Computed values

monoclinic HfO2 [P21/c], Zr on Hf's site next to interstitial Cu, charge +1, atom: Cu with 4 O at 1.91 to 2.44 Å, 2 Hf at 2.57 to 2.68 Å and 1 Zr at 2.70 Å, part of the defect / HSE06 ΔSCF on r2SCAN geometries (remark: such values missed their lab check, which had only other elements) / Cu 2p binding energy minus that of copper substituting for hafnium in charge state -3: 3.32 eV